DFT results

When Ge4SSeTe2 (Cm) is calculated with HLE16, the mean electron mass is 0.20 electron masses.

We ran r2SCAN+D4 on MgCd2Hg2S5 (magnesium cadmium mercury sulfide) (I-4m2) and found that its mean electron mass is 0.14 electron masses.

When AsP5 (Cm) is calculated with r2SCAN+D3(BJ), the mean electron mass is 0.30 electron masses.

When In2SnMoO8 (indium tin molybdenum oxide) (Cmmm) is calculated with PBEsol, the mean electron mass is 0.53 electron masses.

When Cs3KAu2P2 (cesium potassium gold phosphide) (Pm) is calculated with PBEsol, the mean electron mass is 0.38 electron masses.

We ran rev-vdW-DF2 on a two-dimensional (2D) nanosheet of CaClSTl (R3m) (2-layer) and found that its mean electron mass is 0.99 electron masses.

When Ge3Mg8O16Si (Pm) is calculated with OFR2, the mean electron mass is 0.40 electron masses.

We ran r2SCAN+D4 on Cd2MgSTe2 (P3m1) and found that its mean electron mass is 0.17 electron masses.

When MgBe3Te4 (magnesium beryllium telluride) (P-43m) is calculated with r2SCAN, the mean electron mass is 0.42 electron masses.

We ran r2SCAN+rVV10 on NiMoO4 (nickel molybdenum oxide) (Cmcm) and found that its mean electron mass is 2.39 electron masses.

When GaMg2N4Sb (Pmc2_1) is calculated with optPBE-vdW, the mean electron mass is 0.14 electron masses.

When AsSe2 (C2/m) is calculated with r2SCAN+D3(BJ) (remark: doubtful), the mean electron mass is 0.31 electron masses.

When Al8C2O5S3 (P1) is calculated with r2SCAN, the mean electron mass is 0.40 electron masses.

When IrGeSe (P21) is calculated with HSE06, the mean electron mass is 0.97 electron masses.

When FLaO3Se (P-1) is calculated with HSEsol, the mean electron mass is 2.58 electron masses.

When BaSrCa6Se8 (barium strontium calcium selenide) (Imm2) is calculated with SOGGA, the mean electron mass is 0.38 electron masses.

We ran TM on As2Se4Sr (P1) and found that its mean electron mass is 0.31 electron masses.

We ran MS-PBEl on BrCs2I5K4 (Amm2) and found that its mean electron mass is 0.39 electron masses.

We ran vdW-DF-C09 on the Cs-Pt-Bi compound Cs2PtBi2 (Cmcm) and found that its mean electron mass is 0.25 electron masses.

When As2S3SeSr (P1) is calculated with TM, the mean electron mass is 0.37 electron masses.

We ran HSE06 on Ag2BiF8Sb (I4/mmm) and found that its mean electron mass is 0.51 electron masses.

We ran PBEsol+D3 on α-Cl2Mg and found that its mean electron mass is 0.36 electron masses.

When CsRb2TcO4 (cesium rubidium technetium oxide) (I-42m) is calculated with HSE06, the mean electron mass is 1.11 electron masses.

When RbLiCdTe2 (rubidium lithium cadmium telluride) (I-4m2) is calculated with MS-PBEl, the mean electron mass is 0.20 electron masses.